BaVS2H (No. 123) / r2SCAN meta-GGA / formation energy -1.3 eV per atom
V6CrRu (No. 65) / DFT-LDA (remark: doubtful: it includes the strain energy of another functional's geometry) / formation energy -0.2 eV per atom
LiFeBr2I2 (No. 5) / DFT (PBEsol) / formation energy -0.8 eV per atom
Sc4NiPd2Zn (No. 166) / HSE06 hybrid DFT / formation energy -0.7 eV per atom